Computed values

Compound	Symmetry	System	Theory	Remark	Result
CoAsO4	C2/m	sheet, 4 layers	rVV10	doubtful	direction-averaged hole mass mh (harmonic mean) 3.572 m_e
K2TeI2Br2	Fmmm	-	GGA-PBEsol	-	ε∞ (isotropic average) 4.561; polarization-averaged long-wavelength refractive index 2.136